Calculated properties

[HISS] single absorbed water molecule in amorphous InGaZnO₄ (as H2O or 2 OH), at a site beside a void where it rests at charge 0 as two hydroxyls, with O bonded to Ga at 1.83 Å, Zn at 1.92 Å, and O bonded to Ga at 1.91 Å, In at 2.11 Å (remark: a learned potential made the glass; not checked against measurements, and a related check on crystals missed; one site in one model; includes a lasting rearrangement of the glass): energy of two hydroxyls relative to the intact molecule = -0.83 eV